Sr-Au-In-Ga compound Sr2Au4In2Ga [I4/mmm]
functional: DFT (r2SCAN)
mean Bader effective charge Q_B of Sr: 1.45 e
mean Bader effective charge Q_B of Au: -0.94 e
mean Bader effective charge Q_B of In: 0.24 e
mean Bader effective charge Q_B of Ga: 0.40 e